Simulation summary

r²SCAN run on ordered CaCd0.5Zn0.5SeS (Pm), m/n superlattice, m = 2, n = 2 finished: electron effective mass = 0.24 electron masses
HSE06 run on BaAlSnH (P3m1) finished: electron effective mass = 0.33 electron masses
PBEsol run on monoclinic Cu2SiS3 (Cc) finished: electron effective mass = 0.21 electron masses
BLYP run on CaMgGeSiN4 (I-4), m/n superlattice, m = 1, n = 1 finished: electron effective mass = 0.32 electron masses
PBEsol+D3(BJ) run on SnSeS (Pc), m/n superlattice, m = 2, n = 2 finished: electron effective mass = 0.30 electron masses
HSE06 run on ordered Ba0.5Sr0.5MgO4 (C2), m/n superlattice, m = 1, n = 1 finished: electron effective mass = 1.26 electron masses
r²SCAN run on tetragonal lanthanum vanadate finished: electron effective mass = 1.24 electron masses
PBEsol run on Hf2Fe3As2 (R3m) (remark: doubtful) finished: electron effective mass = 2.50 electron masses
SOGGA run on Ba2Mg2BiSbH2 (P4mm), m/n superlattice, m = 1, n = 1 finished: electron effective mass = 0.30 electron masses
BEEF-vdW run on LiBa2CuO4 (P4/mmm) (remark: doubtful) finished: electron effective mass = 1.37 electron masses
PBEsol+SOC run on HfZrO4 (Pm), 1 + 1 superlattice (remark: doubtful) finished: electron effective mass = 1.17 electron masses
SCAN run on GeSi3 (I-42d) (remark: doubtful) finished: electron effective mass = 0.26 electron masses
LDA run on CsAlBiH (P3m1) finished: electron effective mass = 0.07 electron masses
MN12-L run on TlAgS (P4/nmm) finished: electron effective mass = 0.22 electron masses
r²SCAN run on Pb3SnS2Te2 (Cm) finished: electron effective mass = 0.20 electron masses
PBEsol run on SnGeO4 (Cmmm) finished: electron effective mass = 0.18 electron masses